First-principles data

Task: estimate the DFT (PBEsol) result for volume diffusion of nitrogen in tungsten (remark: the same calculation in r2SCAN missed its lab check).
Answer: E(substitutional N) − E(most stable N state there) 0.80 eV and relative energy of interstitial N, referenced to the most stable N state there 0.00 eV

Task: estimate the r2SCAN meta-GGA result for N migration along the Ti-terminated Cu(111)/TiN(111) coincidence interface (4:3 coincidence cell, rotation angle 30°, TiN strained by -2.4% and -2.4%) (remark: this method missed its lab check; an idealized interface).
Answer: E(substitutional N) − E(most stable N state there) 0.69 eV and relative energy of interstitial N, referenced to the most stable N state there 0.00 eV